Calculated properties

HSE06 on r2SCAN geometries gives a Ga atom (bonded to 4 O at 1.82 to 1.91 Å) in amorphous InGaZnO4 with a low mass density of 5.53 g cm⁻³ (quenched structure 4, no defects) (remark: such values missed their lab check; a learned potential made the glass) a quadrupole interaction constant C_Q of the ⁷¹Ga nucleus of -19.4 MHz.